DFT results

hydroxylated α-cristobalite SiO2(101) with 4.9 single silanols per nm², reaction O-H* + Si(nPr)(OMe)3 → O-Si(OMe)3* + C3H8 (first ligand exchange), in-plane supercell area 1.63 nm² by HSE06-D3(BJ)//r2SCAN+rVV10 (remark: not checked against measurements) => energy of adsorption before reaction, with negative values for bound states -1.19 eV, reaction energy ΔE, separated reactants → separated products -1.98 eV, E_rxn at the most stable site found (separated products vs. separated reactants) -2.13 eV, reaction energy to the adsorbed product state, referenced to the separated reactants, before desorption -2.09 eV, energy needed to release the adsorbed product into the gas phase 0.12 eV
hydrogen-terminated Si(111) surface, reaction AsH3(g) + H* → AsH2* + H2(g) (exchange with a surface group; the two bonds swap partners) at a surface Si atom, A_cell = 1.15 nm² by rev-vdW-DF2//r2SCAN+rVV10 (remark: not checked against measurements) => energy change on reactant adsorption (adsorbed minus separated) -0.15 eV, overall reaction energy ΔE (isolated reactants → isolated products) -0.48 eV, ΔE_rxn from separated reactants to products still adsorbed on the surface -0.52 eV, energy change on desorption of the product molecule (adsorbed → gas) 0.05 eV